First-principles data

Fe2Ni2Li3O8 [P-1] / r²SCAN+U / enthalpy of formation: -1.56 eV atom⁻¹